Simulation summary

Task: estimate the r2SCAN result for zinc-blende MgSe [F-43m].
Answer: density 3.26 g cm⁻³, energy above the convex hull of competing phases 5 meV per atom and atomization energy per atom 3.59 eV/atom
In the lab, MgSe (phase not stated) shows a cohesive energy of 662 kJ/mol (heats of formation). In the lab, MgSe (rock salt, Fm-3m) shows a density of 4.21 g/cm³.

Q: What does r2SCAN give for SrU2O7 [R-3m]?
A: The density is 8.40 g cm⁻³ and the atomization energy per atom is 6.59 eV/atom.

Q: What does r2SCAN give for AcC₂CsO₆ [C2/c]?
A: The density is 5.03 g cm⁻³, the energy above the convex hull of competing phases is 15 meV per atom and the atomization energy per atom is 5.96 eV/atom.

Q: What does r2SCAN give for Hf₂SbTi [Cmcm]?
A: The density is 10.78 g cm⁻³, the energy above the convex hull of competing phases is 151 meV per atom, the atomization energy per atom is 5.29 eV/atom and the N(EF) is 0.62 per eV per atom.